DFT results

Compound & Space group & System & Functional & Result \\
\hline
KLaO$_{6}$Sn$_{2}$ & P4/mmm & uniaxial [001] strain of -3% & DFT-PBEsol & energy relative to the unstrained cell 10.96 meV/atom; uniaxial stress, positive in tension -8.836 GPa \\
YAgGe & P-62m & -3% uniaxial strain along [11-20], other dimensions held & DFT-PBEsol & energy relative to the unstrained cell 9.750 meV/atom; uniaxial stress, positive in tension -5.320 GPa \\
ordered Hg$_{0.2}$Zn$_{0.8}$S & R3m & [0001]–[11$\bar{2}$0] shear strain: +3.6% & PET-MAD-S 1.6 (machine-learned potential) & energy relative to the unstrained cell 1.983 meV/atom; shear stress 0.861 GPa \\
wurtzite InN & P63mc & -3.6% biaxial strain in the (11-20) plane & MACE-MPA-0 (machine-learned potential) & energy relative to the unstrained cell 24.03 meV/atom; mean in-plane stress, positive in tension -6.447 GPa \\
CdPbSeTe & R3m & uniaxial [0001] strain of +1.6% & DFT-r2SCAN & energy relative to the unstrained cell 1.068 meV/atom; uniaxial stress, positive in tension 0.741 GPa \\
CuO$_{4}$Sr$_{2}$ & I4/mmm & uniaxial [001] strain of -3% & DFT (LDA) & energy relative to the unstrained cell 9.149 meV/atom; uniaxial stress, positive in tension -7.886 GPa \\
chalcopyrite CuInSe2 & I-42d & +1.5% uniaxial strain along [110] & PBEsol+D3(BJ) & energy relative to the unstrained cell 0.911 meV/atom; uniaxial stress, positive in tension 0.921 GPa \\
Al$_{2}$CuNi & P4/mmm & (110)-plane biaxial strain: -4.5%, cell clamped out of plane & MACE-MPA-0 (machine-learned potential) & energy relative to the unstrained cell 65.77 meV/atom; mean in-plane stress, positive in tension -21.45 GPa \\